Computed values

1. V_O–N complex near the m-HfO2(001)/a-SiO2 interface, d = 1.5 Å from interface 1 into m-HfO2: DFT (r2SCAN) (remark: one site in one model; a metastable level in HSE06; includes a wider rearrangement of the stack; the same calculation in HSE06 missed its lab check) Et − EV (+2/+1, m-HfO2) 1.60 eV, Et − EV (+1/0, m-HfO2) 0.77 eV